{"compound": "Ge2SbS3", "space_group": "P2_1/m, monoclinic", "method": "r²SCAN+SOC", "remark": "doubtful: it includes the strain energy of another functional's geometry", "E_f [eV atom⁻¹]": -0.18}
{"compound": "double perovskite strontium aluminum tantalate", "space_group": "Fm-3m, cubic", "system": "point defect As_O, substituted fraction x = 1/24", "method": "PBEsol", "total spin moment per cell [μ_B]": 1.001, "largest local spin magnetic moment μ_spin [μ_B]": 0.305}
{"compound": "B2 GdAl (110) surface", "space_group": "Pm-3m, cubic", "system": "5.1 Å slab", "method": "r²SCAN+SOC", "work function Φ [eV]": 3.07}
{"compound": "TaWS3Se", "system": "2D slab", "method": "HSE06", "D(E) averaged from about 0.4 eV below to about 0.4 eV above EF [states/eV per atom]": 0.266}
{"compound": "Co2PdNi4 intermetallic", "space_group": "R-3m, rhombohedral", "system": "(11-20)-oriented surface, 3.8 Å slab", "method": "r²SCAN+rVV10", "magnetic moment per atom [μ_B/atom]": 1.10}
{"compound": "rubidium palladium hydride (Rb2PdH2)", "space_group": "I4/mmm, tetragonal", "system": "(001)-oriented surface, 12.7 Å slab", "method": "HSE06", "remark": "doubtful", "electron affinity χ [eV]": 0.51}
{"compound": "PbClBr", "space_group": "Pnma, orthorhombic", "system": "point defect Bi_Pb, substituted fraction x = 1/8", "method": "LDA", "remark": "doubtful: it includes the strain energy of another functional's geometry", "substitution energy [eV]": 2.48}
{"compound": "SnPtS2Se2", "space_group": "Cm, monoclinic", "method": "PET-MAD-S 1.6+D3(BJ) (machine-learned potential)", "remark": "without LO-TO splitting", "highest optical phonon frequency at Γ [cm⁻¹]": 307}